Simulation summary

## CdMgSe3Zn [P2_1]
r²SCAN results
me*: 0.16 m_0

## Ga2N3Sc [Imm2]
GGA-PBEsol results
static εr: 11.7

## CsCl-type RuSi [Pm-3m]
GGA-PBEsol results
compression modulus: 280 GPa

## OTiZr2 [C2/c]
r²SCAN results
calculated density: 6.171 g/cm3
average nearest-neighbour interatomic distance: 2.179 angstrom
unit-cell edge length a: 9.288 angstrom
cell length b: 5.627 angstrom
c: 6.052 angstrom
interaxial angle β in the conventional cell: 123.0 degrees

## Bi3Cs4N4Sb [Cm]
PET-OMAD-S (machine-learned potential) results
average volume per atom: 37.4 Å³/atom

## InAl4As2Sb3 [Cm], +1% uniaxial strain along [010]
r²SCAN results
frequency of the lowest Γ-point optical mode (negative values denote imaginary frequencies): 46.15 cm⁻¹

## CdMg2STe4Zn2 [Cm]
LDA results
direction-averaged hole mass mh (harmonic mean): 0.253 m_0

## Ba2S3Sn [P-3m1]
GGA-PBEsol results
me*: 0.35 m_0

## Au4BP [P4/mmm]
HSE results
DOS near EF (about ±0.2 eV): 0.378 states/eV per atom

## BrLaLiN [R3m]
MGGAC results
me*: 0.82 m_0

## Au3Co2NiO6 [C2/m]
SevenNet-l3i5 (machine-learned potential) results
remark: not the ground state; doubtful: the cell and its end members may not have kept one structure
mixing enthalpy with respect to R-3m AuCoO2 and R-3m AuNiO2: -26.31 meV atom⁻¹

## AsIn5N2P2 [R3m]
AM05 results
average volume per atom: 22.2 Å³/atom

## InAl3P3As [Pmm2]
HISS results
theoretical minimum direct band gap: 2.510 eV

## BaSr3Mg2P4 [Cm]
r²SCAN results
frequency of the lowest Γ-point optical mode (negative values denote imaginary frequencies): 76.37 cm⁻¹
average high-frequency dielectric constant: 7.073
n_avg (long-wavelength limit, mean over directions): 2.659

## CdHg3Se6Zn2 [P1]
HSE results
theoretical bandgap: 0.78 eV

## W2CoNi [Pmm2], on the lattice of W2RuNi
GGA-PBEsol results
frequency of the lowest Γ-point optical mode (negative values denote imaginary frequencies): 62.72 cm⁻¹

## Mg2SeTe [P4/mmm]
GGA-PBEsol results
frequency of the lowest Γ-point optical mode (negative values denote imaginary frequencies): 38.54 cm⁻¹

## nickel stannate [R-3]
vdW-DF2 results
average volume per atom: 12.4 Å³/atom

## rhombohedral BTO, uniaxial strain ε = +1% along [11-20]
GW (G0W0 from HSE06) results
theoretical minimum direct band gap: 4.546 eV
experiment: unstrained BaTiO3 (tetragonal, P4mm): smallest direct gap 3.05 eV (single crystal, 298 K, from k^2 extrapolation, optical absorption edge)

## Al2MgNi [Cmcm]
r²SCAN results
compression modulus: 95 GPa

## Be2Cd2STe3 [P-4m2]
r²SCAN results
theoretical minimum direct band gap: 1.433 eV

## Co4PdPt [P2/m]
r²SCAN+rVV10 results
DOS near EF (about ±0.2 eV): 0.764 states/eV per atom
spin polarization near the Fermi level: -58.98 %
largest single-site spin moment (m_max): 2.032 Bohr magnetons

## AuBiCaSr [F-43m]
BEEF-vdW results
heat of formation: -0.86 eV/atom

## Mo4TaW3 [Pmmm]
r²SCAN results
heat of formation: -0.08 eV/atom